Simulation summary

HISS predicts that the (010) face of silver gallium telluride (AgGaTe₂) (#14) (d_slab = 4.1 Å) has an ionization energy of 6.19 eV.

DFT (r2SCAN) predicts that a Pd₈ZnIn₂(110) slab (#12) (d_slab = 11.7 Å) has a work function of 4.45 eV.

r²SCAN+D3(BJ)-ATM gives a substitutional antimony impurity at the selenium site (SbSe) in Cs₂SeF₂Cl₄ (#139) (substituted fraction x = 1/4) a net spin moment of the cell of 1 μB and a largest spin moment on one atom of 0.175 μB.

hybrid DFT (HSE06) gives a substitutional silver impurity at the cobalt site (AgCo) in Co₃Si (#194) (substituted fraction x = 1/18) a substitution energy of 1.82 eV.

OFR2 predicts that a substitutional tantalum impurity at the titanium site (TaTi) in TiNb₂Ru₃ (#123) (substituted fraction x = 1/4) has a density of states within about 0.4 eV of the Fermi level of 0.925 states/eV per atom.

PET-OMat-S (machine-learned potential) predicts that BaCaPdAg (#5) has a shear modulus (Hill average) of 13.87 GPa, a Young's modulus (Hill average) of 35.95 GPa, a Poisson's ratio (Hill average) of 0.296, a longitudinal speed of sound in a polycrystal of 2.972 km/s, a transverse speed of sound in a polycrystal of 1.600 km/s and an elastic Debye temperature of 171.1 K.

PET-OMat-S (machine-learned potential) gives Cu₃Al₃SiSe₈ (#81) a volume of 22.9 Å³/atom.

DFT (LDA) predicts that Y₂TeS (#194) has a density of states within about 0.2 eV of the Fermi level of 0.282 states/eV per atom.

DFT-PBEsol gives a Ga₅As₂Sb₃(100) slab (#119) (d_slab = 6.3 Å) an electron affinity of 4.57 eV.

DFT-PBEsol predicts that a Cd₃Hg₂S₂Te₃(112̄0) slab (#160) (d_slab = 8.8 Å) has an ionization energy of 5.31 eV.

vdW-DF3-opt2 gives a Ba₂HgAsBi(100) slab (#36) (d_slab = 9.5 Å) an ionization energy of 3.51 eV.

PET-OMat-S (machine-learned potential) gives a FeB-type zirconium monogermanide(110) slab (d_slab = 6.8 Å) a surface energy of 1.37 J/m2.

SevenNet-l3i5 (machine-learned potential) predicts that Li₄BaAs₂ (#166) (remark: without LO-TO splitting) has a highest zone-center phonon frequency of 355 cm-1.

r²SCAN+D3(BJ)-ATM predicts that the (100) surface of Y2InSn2 (P4/mbm) (11.6 Å film) has a surface energy of 0.91 J/m2.

DFT (r2SCAN) gives HfTi₄W (#65) a mean distance from Hf to its 12 nearest neighbours of 3.017 Å.

vdW-DF-cx predicts that a Ti₃Cu₂O(001) slab (#213) (d_slab = 10.0 Å) has a density of states within about 0.2 eV of the Fermi level of 0.990 states/eV per atom.